First-principles data

formula, space group, system, theory, remark, surface energy σ [J m-2]
monoclinic Pb3SSe2 (010) surface, "P21/m, no. 11", film thickness 8.5 Å, optPBE-vdW, -, 0.41
tetragonal Co4Fe (101) surface, "I4/m, no. 87", film thickness 7.6 Å, WC, doubtful: it includes the strain energy of another functional's geometry, 3.23
orthorhombic SnTiSb (010) surface, "Fddd, no. 70", film thickness 12.1 Å, DFT (r2SCAN), -, 0.96
rhombohedral Sc2SiSe (11-20) surface, "R-3m, no. 166", film thickness 7.6 Å, vdW-DF2, doubtful: it includes the strain energy of another functional's geometry, 1.15
Ca2Ni2GaC, Immm, "(100) surface, 6.0 Å film", DFT-PBEsol, -, 1.44
orthorhombic AgLaSrSTe2 (010) surface, "Cmcm, no. 63", film thickness 21.6 Å, DFT-PBEsol, -, 0.58
tetragonal Rh2Mg2Si (100) surface, "P4/mbm, no. 127", film thickness 6.1 Å, hybrid DFT (HSE06), doubtful: it includes the strain energy of another functional's geometry, 1.95
tetragonal PdPtFe2 (110) surface, "P4/mmm, no. 123", film thickness 9.5 Å, hybrid DFT (HSE06), doubtful: it includes the strain energy of another functional's geometry, 1.82
rhombohedral SnAlS2 (11-20) surface, "R-3m, no. 166", film thickness 5.2 Å, DFT (r2SCAN), -, 0.64
trigonal Au2TlKTe2 (11-20) surface, "P-3m1, no. 164", film thickness 11.6 Å, r2SCAN+SOC, -, 0.26
LiGaSi2O6, C2/c, "(001) surface, 7.4 Å film", HISS, doubtful: it includes the strain energy of another functional's geometry, 1.57
cubic SrPo (001) surface, "Fm-3m, no. 225", film thickness 10.1 Å, rev-vdW-DF2, doubtful: it includes the strain energy of another functional's geometry, 0.40